Compound  Case  Functional  Remark  Result
AbA-BcB-CbC-stacked 3-layer WSe2  sites labeled bottom to top, uppercase for anions and lowercase for cations  optB86b-vdW  not checked against measurements  vdW gap d_vdW between layers 1 and 2 from the bottom (atomic plane to atomic plane) 3.197 Å; vdW gap d_vdW between layers 2 and 3 from the bottom (atomic plane to atomic plane) 3.186 Å
AbA CaC AbA-stacked MoSe2/WSe2/MoSe2 heterotrilayer  bottom-up stacking notation, uppercase anions, strained into a commensurate 1×1 cell  r2SCAN+rVV10  not checked against measurements  vdW gap d_vdW between layers 1 and 2 from the bottom (atomic plane to atomic plane) 3.263 Å; vdW gap d_vdW between layers 2 and 3 from the bottom (atomic plane to atomic plane) 3.263 Å
5-ML WS2 with AbA/BaB/AcA/CbC/BcB interlayer registry  sites labeled bottom to top, uppercase for anions and lowercase for cations  optB86b-vdW  not checked against measurements  vdW gap d_vdW between layers 1 and 2 from the bottom (atomic plane to atomic plane) 3.076 Å; vdW gap d_vdW between layers 2 and 3 from the bottom (atomic plane to atomic plane) 3.066 Å; vdW gap d_vdW between layers 3 and 4 from the bottom (atomic plane to atomic plane) 3.065 Å; vdW gap d_vdW between layers 4 and 5 from the bottom (atomic plane to atomic plane) 3.075 Å
a 6-layer stack of InSe in AbbA BccB CaaC AbbA BccB CaaC stacking  sites lettered from the bottom, anions in capitals  optB86b-vdW  not checked against measurements  vdW gap d_vdW between layers 1 and 2 from the bottom (atomic plane to atomic plane) 3.014 Å; vdW gap d_vdW between layers 2 and 3 from the bottom (atomic plane to atomic plane) 3.007 Å; vdW gap d_vdW between layers 3 and 4 from the bottom (atomic plane to atomic plane) 3.005 Å; vdW gap d_vdW between layers 4 and 5 from the bottom (atomic plane to atomic plane) 3.007 Å; vdW gap d_vdW between layers 5 and 6 from the bottom (atomic plane to atomic plane) 3.015 Å
three-layer WS2/MoS2/WS2 vdW heterostack with stacking order AbA-BcB-CbC (lowest layer first)  bottom-up stacking notation, uppercase anions, strained into a commensurate 1×1 cell  rev-vdW-DF2  not checked against measurements  vdW gap d_vdW between layers 1 and 2 from the bottom (atomic plane to atomic plane) 3.029 Å; vdW gap d_vdW between layers 2 and 3 from the bottom (atomic plane to atomic plane) 3.049 Å
few-layer MoSe2 (N = 6, stacking order AbA BcB AbA BcB AbA BcB)  sites labeled bottom to top, uppercase for anions and lowercase for cations  optB86b-vdW  not checked against measurements  vdW gap d_vdW between layers 1 and 2 from the bottom (atomic plane to atomic plane) 3.166 Å; vdW gap d_vdW between layers 2 and 3 from the bottom (atomic plane to atomic plane) 3.167 Å; vdW gap d_vdW between layers 3 and 4 from the bottom (atomic plane to atomic plane) 3.168 Å; vdW gap d_vdW between layers 4 and 5 from the bottom (atomic plane to atomic plane) 3.167 Å; vdW gap d_vdW between layers 5 and 6 from the bottom (atomic plane to atomic plane) 3.167 Å
4-layer stack of BN in Ab Ba Ac Ca stacking  sites labeled bottom to top, uppercase for anions and lowercase for cations  r2SCAN+rVV10  -  vdW gap d_vdW between layers 1 and 2 from the bottom (atomic plane to atomic plane) 3.285 Å; vdW gap d_vdW between layers 2 and 3 from the bottom (atomic plane to atomic plane) 3.265 Å; vdW gap d_vdW between layers 3 and 4 from the bottom (atomic plane to atomic plane) 3.289 Å
a 4-layer stack of H-MoTe2 in AbA BcB CaC BcB stacking  sites lettered from the bottom, anions in capitals  r2SCAN+rVV10  -  vdW gap d_vdW between layers 1 and 2 from the bottom (atomic plane to atomic plane) 3.567 Å; vdW gap d_vdW between layers 2 and 3 from the bottom (atomic plane to atomic plane) 3.563 Å; vdW gap d_vdW between layers 3 and 4 from the bottom (atomic plane to atomic plane) 3.568 Å